Calculated properties

the Mg-Re-Al compound MgRe2Al (P4mm) was studied in r2SCAN, where its shear modulus of elasticity equals 117 GPa and its Young's modulus equals 281 GPa. Si6O5(PO4)5 (P1) was studied in r2SCAN, where its shear modulus of elasticity equals 64 GPa and its Young's modulus equals 153 GPa.